Calculated properties

## the gas-phase addition MoOCl4 + H2S → Mo(OH)(SH)Cl4
ωB97X-D3(BJ) results
Hirshfeld charge on the Mo in the product: 0.72 e